{"compound": "single Ta atom adsorbed on TiN(111) with a monolayer of NH in the positions the next N layer would occupy", "system": "reacted surface configurations included", "method": "GGA-PBEsol", "remark": "the same calculation in r2SCAN+rVV10 missed its lab check; it reacts with the surface, and a lower structure may well be missing; an idealized termination", "energy required to remove the adatom from the surface to vacuum as a free atom [eV]": 8.81}
{"compound": "single Rh adatom on Si(100)-(2×1), with one NH2 and one H on each dimer, and every NH2 on the same side of the row", "system": "reacted surface configurations included", "method": "HSE06+D3(BJ)//r2SCAN+rVV10", "remark": "the same calculation in r2SCAN+rVV10 missed its lab check; may include a change of the surface itself; an atom lies within the surface; it reacts with the surface, and a lower structure may well be missing", "energy required to remove the adatom from the surface to vacuum as a free atom [eV]": 4.53}
{"compound": "a single Mn adatom on bare monoclinic HfO2(-111)", "system": "unreacted with the surface", "method": "GGA-PBEsol", "remark": "the same calculation in r2SCAN+rVV10 missed its lab check; rests on an intact structure that is metastable against reacting with the surface", "energy required to remove the adatom from the surface to vacuum as a free atom [eV]": 1.54}